crystal & space group & case & method & remark & principal ¹⁷O hyperfine value (smallest in size) [MHz] & principal ¹⁷O hyperfine value (middle in size) [MHz] & principal ¹⁷O hyperfine value (largest in size) [MHz] & core-polarization part of the isotropic ¹⁷O hyperfine coupling [MHz] \\
\hline
HfO$_{2}$ & No. 29 & pair made of a F-for-O substitution and a Si-for-Hf substitution, charge 0, spin 1/2, on the O site with 3 Hf at a mean 2.10 Å, about C1 symmetry, nucleus: O with 1 Si at 1.69 Å and 2 Hf at 2.17 to 2.34 Å, 1.69 Å from the atom with the most spin & HSE & this charge is never the stable one; the electron may be partly the host's own & -68.8 & -69.6 & -103 & 7.53 \\
monoclinic ZrO2 & P21/c & Ti on Zr's site, charge -1, spin 1/2, about C1 symmetry, nucleus: O with 1 Ti at 2.03 Å and 2 Zr at 2.04 to 2.11 Å, 2.03 Å from the atom with the most spin & HSE & - & 0.89 & 5.46 & 7.11 & -0.21 \\
θ-Al2O3 & C2/m & Hf on Al's site next to interstitial H, charge +1, spin 1/2, on the Al site with 6 O at a mean 1.93 Å, about Cs symmetry, nucleus: O with 4 Al at 1.79 to 2.00 Å, 2.48 Å from the atom with the most spin, mean of 2 alike & HSE & this charge is never the stable one & -9.47 & -9.53 & -13.8 & 0.73 \\
rocksalt MgO & - & Zn-for-Mg substitution, charge +1, spin 1/2, about D2h symmetry, nucleus: O with 1 Zn at 2.02 Å and 5 Mg at 2.13 to 2.23 Å, with the most spin, mean of 2 alike & HSE & - & 12.6 & 12.7 & -103 & 32.7 \\